According to DD-PBE0 on HSE06 geometries, an As_{Al} center in α-aluminum(III) oxide (charge -1, spin 1/2, about C3 symmetry, nucleus: Al with 6 O at 1.89 to 1.95 Å, 3.11 Å from the atom with the most spin) (remark: the isotropic part lacks core polarization) has an a_iso(²⁷Al) of -2.03 MHz and an axial part b of the aluminum-27 hyperfine interaction (A∥ = A_iso + 2b) of 0.58 MHz.
At the HSE06 level, the O_{N}–v_{Al} center in wurtzite aluminium nitride (charge -1, spin 1/2, about C1 symmetry, nucleus: Al with 4 N at 1.87 to 1.90 Å, 1.87 Å from the atom with the most spin) (remark: the isotropic part lacks core polarization) shows an a_iso(²⁷Al) of -28.4 MHz and an axial part b of the aluminum-27 hyperfine interaction (A∥ = A_iso + 2b) of 0.99 MHz.
According to HSE06, an Al_{La} center in hexagonal lanthanum sesquioxide (charge -1, spin 1/2, about Cs symmetry, nucleus: Al with 4 O at 1.79 to 1.81 Å, part of the defect, 3.92 Å from the atom with the most spin) (remark: the cell is far too small for this state; the isotropic part lacks core polarization) has an a_iso(²⁷Al) of 16.3 MHz and an axial part b of the aluminum-27 hyperfine interaction (A∥ = A_iso + 2b) of 0.40 MHz.
At the r²SCAN on HSE06 geometries level, the Al_{Ga}–F_{i} center in indium gallium zinc oxide (P2/m) (Ga and Zn ordered in rows, charge 0, spin 1/2, about C1 symmetry, nucleus: Al with 1 F at 1.78 Å and 5 O at 1.83 to 2.07 Å, part of the defect, 2.07 Å from the atom with the most spin) (remark: the isotropic part lacks core polarization) shows an a_iso(²⁷Al) of -9.92 MHz and an axial part b of the aluminum-27 hyperfine interaction (A∥ = A_iso + 2b) of 1.02 MHz.